- BaN2 in C2/c, (010) surface, 4.4 Å film: PBEsol surface energy γ 0.7 J m-2
- Sc₄As₃P in Pm-3m: PBEsol heat of formation -1.4 eV atom⁻¹
- AlS, free-standing 2D crystal: HSE06 calculated widest band gap in the vicinity of the Fermi level 2.946 eV, calculated gap between the highest occupied and lowest unoccupied levels 2.946 eV
- (010)-oriented AlB₂N₃ surface in Cm, 5.3 Å thin film: LDA valence band maximum below the vacuum level 5.5 eV